Calculated properties

1. Mg$_2$CdZnTe$_4$ (space group R3m): MACE-MPA-0 (machine-learned potential) elastic constant C$_{44}$ 11.07 GPa, polycrystalline Poisson's ratio ν (Hill average) 0.337, isotropic aggregate V$_P$ 3.474 km s⁻¹, isotropic aggregate V$_S$ 1.723 km s⁻¹, θ$_D$ from the mean sound velocity 178.0 K
2. Zr$_2$Ti$_2$C$_3$N (space group R$\bar{3}$m): PET-OMAD-S (machine-learned potential) elastic constant C$_{44}$ 178.9 GPa, polycrystalline Poisson's ratio ν (Hill average) 0.208, isotropic aggregate V$_P$ 8.624 km s⁻¹, isotropic aggregate V$_S$ 5.236 km s⁻¹, θ$_D$ from the mean sound velocity 771.3 K
3. magnesium germanium nitride (MgGeN$_2$) (space group I$\bar{4}$2d): PET-OMAD-S (machine-learned potential) elastic constant C$_{44}$ 130.1 GPa, polycrystalline Poisson's ratio ν (Hill average) 0.283, isotropic aggregate V$_P$ 7.585 km s⁻¹, isotropic aggregate V$_S$ 4.172 km s⁻¹, θ$_D$ from the mean sound velocity 608.4 K
4. HfCrP (space group P-62m): PET-OMat-S (machine-learned potential) elastic constant C$_{44}$ 154.1 GPa, polycrystalline Poisson's ratio ν (Hill average) 0.226, isotropic aggregate V$_P$ 5.967 km s⁻¹, isotropic aggregate V$_S$ 3.550 km s⁻¹, θ$_D$ from the mean sound velocity 482.3 K
5. Fe$_2$CoNi$_3$ (space group P$\bar{3}$m1): EAM (force field) elastic constant C$_{44}$ 50.87 GPa, polycrystalline Poisson's ratio ν (Hill average) 0.331, isotropic aggregate V$_P$ 5.205 km s⁻¹, isotropic aggregate V$_S$ 2.615 km s⁻¹, θ$_D$ from the mean sound velocity 390.8 K
6. MgCd$_3$STe$_3$ (space group R3m): PET-OMat-S (machine-learned potential) elastic constant C$_{44}$ 11.52 GPa, polycrystalline Poisson's ratio ν (Hill average) 0.338, isotropic aggregate V$_P$ 3.372 km s⁻¹, isotropic aggregate V$_S$ 1.667 km s⁻¹, θ$_D$ from the mean sound velocity 173.3 K
7. Sc$_2$SnO$_2$ (space group I4/mmm): MACE-MPA-0 (machine-learned potential) elastic constant C$_{44}$ 12.47 GPa, polycrystalline Poisson's ratio ν (Hill average) 0.291
8. scheelite-type zirconium orthogermanate: rigid-ion Morse (force field) elastic constant C$_{44}$ 89.39 GPa, polycrystalline Poisson's ratio ν (Hill average) 0.296, isotropic aggregate V$_P$ 8.201 km s⁻¹, isotropic aggregate V$_S$ 4.412 km s⁻¹, θ$_D$ from the mean sound velocity 669.0 K
9. chalcopyrite zinc silicon diphosphide (space group I$\bar{4}$2d): HSE06 elastic constant C$_{44}$ 74.88 GPa, polycrystalline Poisson's ratio ν (Hill average) 0.240, isotropic aggregate V$_P$ 7.075 km s⁻¹, isotropic aggregate V$_S$ 4.137 km s⁻¹, θ$_D$ from the mean sound velocity 511.0 K; vs experimental value: Debye temperature = 445.2 K (calorimetric, extrapolated to 0 K)
10. YScAu$_2$Ge$_2$ (space group P3m1): PET-MAD-S 1.6 (machine-learned potential) elastic constant C$_{44}$ 54.43 GPa, polycrystalline Poisson's ratio ν (Hill average) 0.306, isotropic aggregate V$_P$ 4.089 km s⁻¹, isotropic aggregate V$_S$ 2.162 km s⁻¹, θ$_D$ from the mean sound velocity 266.1 K
11. Mg$_2$CdHgTe$_4$ (space group I$\bar{4}$): r²SCAN elastic constant C$_{44}$ 19.37 GPa, polycrystalline Poisson's ratio ν (Hill average) 0.342, isotropic aggregate V$_P$ 3.304 km s⁻¹, isotropic aggregate V$_S$ 1.618 km s⁻¹, θ$_D$ from the mean sound velocity 166.2 K
12. WMo$_2$Ga (space group P4$_2$/mmc): PET-OMAD-S (machine-learned potential) elastic constant C$_{44}$ 96.55 GPa, highest phonon frequency at q = 0 for the cell used in the calculation 274.0 cm⁻¹, polycrystalline Poisson's ratio ν (Hill average) 0.284, isotropic aggregate V$_P$ 5.686 km s⁻¹, isotropic aggregate V$_S$ 3.121 km s⁻¹, θ$_D$ from the mean sound velocity 420.8 K
13. Cd$_3$Hg$_2$SeTe$_4$ (space group R3m): Stillinger-Weber (force field) elastic constant C$_{44}$ 17.05 GPa, polycrystalline Poisson's ratio ν (Hill average) 0.314, isotropic aggregate V$_P$ 3.209 km s⁻¹, isotropic aggregate V$_S$ 1.673 km s⁻¹, θ$_D$ from the mean sound velocity 174.4 K
14. Cr4AuGaC2 (space group P-6m2): MACE-MPA-0 (machine-learned potential) elastic constant C$_{44}$ 58.62 GPa, polycrystalline Poisson's ratio ν (Hill average) 0.322, isotropic aggregate V$_P$ 5.529 km s⁻¹, isotropic aggregate V$_S$ 2.835 km s⁻¹, θ$_D$ from the mean sound velocity 417.9 K
15. Zr$_3$Ti$_3$CoS$_2$ (space group P$\bar{6}$2m): MACE-MPA-0 (machine-learned potential) elastic constant C$_{44}$ 78.33 GPa, highest phonon frequency at q = 0 for the cell used in the calculation 262.5 cm⁻¹, polycrystalline Poisson's ratio ν (Hill average) 0.326, isotropic aggregate V$_P$ 6.143 km s⁻¹, isotropic aggregate V$_S$ 3.123 km s⁻¹, θ$_D$ from the mean sound velocity 411.7 K
16. Ba$_3$MoO$_6$ (space group R$\bar{3}$): PET-MAD-S 1.6+D3(BJ) (machine-learned potential) elastic constant C$_{44}$ 18.44 GPa, polycrystalline Poisson's ratio ν (Hill average) 0.382, isotropic aggregate V$_P$ 4.743 km s⁻¹, isotropic aggregate V$_S$ 2.072 km s⁻¹, θ$_D$ from the mean sound velocity 265.1 K
17. La$_3$RhPt$_2$In$_3$ (space group P$\bar{6}$2m): MACE-MPA-0 (machine-learned potential) elastic constant C$_{44}$ 43.44 GPa, polycrystalline Poisson's ratio ν (Hill average) 0.347, isotropic aggregate V$_P$ 3.515 km s⁻¹, isotropic aggregate V$_S$ 1.701 km s⁻¹, θ$_D$ from the mean sound velocity 197.1 K
18. Ca$_3$Ag$_3$As$_2$Sb (space group P$\bar{6}$2m): PET-OMat-S (machine-learned potential) elastic constant C$_{44}$ 34.32 GPa, polycrystalline Poisson's ratio ν (Hill average) 0.261, isotropic aggregate V$_P$ 4.119 km s⁻¹, isotropic aggregate V$_S$ 2.344 km s⁻¹, θ$_D$ from the mean sound velocity 272.9 K
19. SnGe$_4$SiN$_8$ (space group F$\bar{4}$3m): PBEsol elastic constant C$_{44}$ 196.8 GPa, polycrystalline Poisson's ratio ν (Hill average) 0.245, Vickers hardness H$_V$ from an empirical formula 21.53 GPa
20. FePt4Pd4 (space group I4/mmm): EAM (force field) elastic constant C$_{44}$ 93.65 GPa, polycrystalline Poisson's ratio ν (Hill average) 0.381, isotropic aggregate V$_P$ 4.689 km s⁻¹, isotropic aggregate V$_S$ 2.059 km s⁻¹, θ$_D$ from the mean sound velocity 285.3 K
21. Y$_3$Rh$_2$Au$_3$ (space group P$\bar{6}$2m): MACE-MPA-0 (machine-learned potential) elastic constant C$_{44}$ 38.40 GPa, polycrystalline Poisson's ratio ν (Hill average) 0.335, isotropic aggregate V$_P$ 3.710 km s⁻¹, isotropic aggregate V$_S$ 1.848 km s⁻¹, θ$_D$ from the mean sound velocity 223.2 K
22. Sr2Rh4ZnSn3 (space group P-4m2): PET-OMat-S (machine-learned potential) elastic constant C$_{44}$ 27.78 GPa, polycrystalline Poisson's ratio ν (Hill average) 0.364
23. Fe$_2$Ge (space group I4/mmm): MACE-MPA-0 (machine-learned potential) elastic constant C$_{44}$ 92.83 GPa, polycrystalline Poisson's ratio ν (Hill average) 0.343, isotropic aggregate V$_P$ 5.311 km s⁻¹, isotropic aggregate V$_S$ 2.596 km s⁻¹, θ$_D$ from the mean sound velocity 374.5 K
24. Hf$_2$TiGe$_2$ (space group P4/mbm): SevenNet-l3i5 (machine-learned potential) elastic constant C$_{44}$ 57.91 GPa, polycrystalline Poisson's ratio ν (Hill average) 0.327, isotropic aggregate V$_P$ 4.483 km s⁻¹, isotropic aggregate V$_S$ 2.275 km s⁻¹, θ$_D$ from the mean sound velocity 288.5 K